Benchmark for Sm3MnGaS7 (P63)

### Lattice constant a
| source | value | notes |
|---|---|---|
| DFT-PBE | 9.883 Å | calculated |
| expt. | 9.8 Å | - |

### Lattice constant c
| source | value | notes |
|---|---|---|
| DFT-PBE | 6.163 Å | calculated |
| expt. | 6.07 Å | - |